DFT results

Compound, Symmetry, Method, Result
tetragonal WPt12In3, "P4/mmm, tetragonal", DFT (r2SCAN), mean Bader charge (W) 1.46 e; mean Bader charge (Pt) -0.40 e; mean Bader charge (In) 1.12 e
Mg2Pt5Sn, Pbam, DFT (r2SCAN), mean Bader charge (Mg) 1.65 e; mean Bader charge (Pt) -0.83 e; mean Bader charge (Sn) 0.86 e
monoclinic MgCdS2, "Cm, monoclinic", DFT (r2SCAN), mean Bader charge (Mg) 1.68 e; mean Bader charge (Cd) 0.93 e; mean Bader charge (S) -1.31 e
triclinic Tl2SrPuCl8, "P-1, triclinic", r2SCAN+U, mean Bader charge (Tl) 0.78 e; mean Bader charge (Sr) 1.66 e; mean Bader charge (Pu) 2.30 e; mean Bader charge (Cl) -0.69 e
orthorhombic Ti6Co2Zn, "Immm, orthorhombic", DFT (r2SCAN), mean Bader charge (Ti) 0.91 e; mean Bader charge (Co) -1.96 e; mean Bader charge (Zn) -1.56 e
Sc6NpO12, R-3, r2SCAN+U, mean Bader charge (Sc) 2.11 e; mean Bader charge (Np) 2.84 e; mean Bader charge (O) -1.29 e
orthorhombic Pb3O2Br2, "Pnma, orthorhombic", r2SCAN+rVV10, mean Bader charge (Pb) 1.28 e; mean Bader charge (O) -1.23 e; mean Bader charge (Br) -0.68 e
triclinic C15H16ClNO2S, "P-1, triclinic", r2SCAN+rVV10, mean Bader charge (C) 0.00 e; mean Bader charge (H) 0.08 e; mean Bader charge (O) -1.39 e; mean Bader charge (N) -1.39 e; mean Bader charge (S) 3.14 e; mean Bader charge (Cl) -0.23 e
tetragonal TaNbSn, "I4mm, tetragonal", DFT (r2SCAN), mean Bader charge (Ta) 0.22 e; mean Bader charge (Nb) 0.32 e; mean Bader charge (Sn) -0.54 e
triclinic Na6Zn(SO4)4·2H2O, "P-1, triclinic", DFT (r2SCAN), mean Bader charge (Na) 0.91 e; mean Bader charge (Zn) 1.45 e; mean Bader charge (H) 0.64 e; mean Bader charge (S) 4.06 e; mean Bader charge (O) -1.43 e
Rb2Se3O7, P-1, DFT (r2SCAN), mean Bader charge (Rb) 0.90 e; mean Bader charge (Se) 2.00 e; mean Bader charge (O) -1.11 e
triclinic Yb8Tl3, "P-1, triclinic", DFT (r2SCAN), mean Bader charge (Yb) 0.94 e; mean Bader charge (Tl) -2.50 e
tetragonal La4MgZn, "P4/mmm, tetragonal", DFT (r2SCAN), mean Bader charge (La) 0.49 e; mean Bader charge (Mg) -0.65 e; mean Bader charge (Zn) -1.31 e
rhombohedral Na3PbIn3I8, "R-3m, rhombohedral", r2SCAN+rVV10, mean Bader charge (Na) 0.86 e; mean Bader charge (Pb) 1.01 e; mean Bader charge (In) 0.64 e; mean Bader charge (I) -0.69 e
orthorhombic Zr6In5Al, "Immm, orthorhombic", DFT (r2SCAN), mean Bader charge (Zr) 0.86 e; mean Bader charge (In) -0.91 e; mean Bader charge (Al) -0.64 e
triclinic Bi3V16O32, "P1, triclinic", r2SCAN+U, mean Bader charge (Bi) 1.57 e; mean Bader charge (V) 2.11 e; mean Bader charge (O) -1.20 e
monoclinic C10H24N2NiO6, "C2, monoclinic", r2SCAN+rVV10, mean Bader charge (N) -1.13 e; mean Bader charge (H) 0.19 e; mean Bader charge (Ni) 1.31 e; mean Bader charge (C) 0.41 e; mean Bader charge (O) -1.27 e
triclinic C16H19BrN2O, "P-1, triclinic", r2SCAN+rVV10, mean Bader charge (C) 0.20 e; mean Bader charge (H) 0.03 e; mean Bader charge (O) -1.23 e; mean Bader charge (N) -1.29 e; mean Bader charge (Br) -0.02 e
trigonal LaPaPt2Ge2, "P-3m1, trigonal", DFT (r2SCAN), mean Bader charge (La) 1.61 e; mean Bader charge (Pa) 1.94 e; mean Bader charge (Pt) -1.36 e; mean Bader charge (Ge) -0.42 e
monoclinic Cd3PAt3, "Pm, monoclinic", r2SCAN+rVV10, mean Bader charge (Cd) 0.65 e; mean Bader charge (P) -0.80 e; mean Bader charge (At) -0.38 e
orthorhombic Ti5Sn2P2, "Cmce, orthorhombic", DFT (r2SCAN), mean Bader charge (Ti) 1.21 e; mean Bader charge (Sn) -1.20 e; mean Bader charge (P) -1.83 e
tetragonal Mg2CdZnO4, "I-42m, tetragonal", DFT (r2SCAN), mean Bader charge (Mg) 1.73 e; mean Bader charge (Cd) 1.16 e; mean Bader charge (Zn) 1.25 e; mean Bader charge (O) -1.47 e
orthorhombic Nb2O2(SO4)3, "Pna21, orthorhombic", DFT (r2SCAN), mean Bader charge (Nb) 2.84 e; mean Bader charge (S) 4.13 e; mean Bader charge (O) -1.29 e
orthorhombic NbFeB, "Pnma, orthorhombic", DFT (r2SCAN), mean Bader charge (Nb) 1.24 e; mean Bader charge (Fe) 0.00 e; mean Bader charge (B) -1.24 e
triclinic C4H12BKO12Sr, "P1, triclinic", r2SCAN+rVV10, mean Bader charge (K) 0.89 e; mean Bader charge (Sr) 1.71 e; mean Bader charge (H) 0.53 e; mean Bader charge (B) 2.42 e; mean Bader charge (C) 1.12 e; mean Bader charge (O) -1.32 e
Hf8C2N3, C2/m, DFT (r2SCAN), mean Bader charge (Hf) 1.32 e; mean Bader charge (C) -2.31 e; mean Bader charge (N) -1.98 e
orthorhombic KFeF4 (potassium tetrafluoroferrate(III)), "Pnma, orthorhombic", r2SCAN+U, mean Bader charge (K) 0.91 e; mean Bader charge (Fe) 2.15 e; mean Bader charge (F) -0.76 e
hexagonal Y2Ru3Si, "P63/mmc, hexagonal", DFT (r2SCAN), mean Bader charge (Y) 1.56 e; mean Bader charge (Ru) -0.96 e; mean Bader charge (Si) -0.25 e
orthorhombic Rh5Ga2Sb, "Pbam, orthorhombic", DFT (r2SCAN), mean Bader charge (Rh) -0.42 e; mean Bader charge (Ga) 0.67 e; mean Bader charge (Sb) 0.75 e
tetragonal KBa2Bi2O7, "I4mm, tetragonal", DFT (r2SCAN), mean Bader charge (K) 0.84 e; mean Bader charge (Ba) 1.60 e; mean Bader charge (Bi) 2.38 e; mean Bader charge (O) -1.26 e
ZrV2B2, I4/mmm, DFT (r2SCAN), mean Bader charge (Zr) 1.67 e; mean Bader charge (V) 0.57 e; mean Bader charge (B) -1.41 e
orthorhombic CaGaSb, "Cmcm, orthorhombic", r2SCAN+rVV10, mean Bader charge (Ca) 1.40 e; mean Bader charge (Ga) -0.02 e; mean Bader charge (Sb) -1.38 e